Crystal & Symmetry & Case & Method & Remark & Solution energy without ZPE correction [eV] & ZPE-corrected solution energy (ZPE from r2SCAN) [eV] \\
\hline
MoP & P6̄m2, #187 & O interstitial defect (Oᵢ), most stable site, O next to 3 Mo and 6 P, O taken from H2O with release of H2 & r2SCAN+rVV10 on rescaled r2SCAN geometries & not checked against measurements & 2.63 & 2.42 \\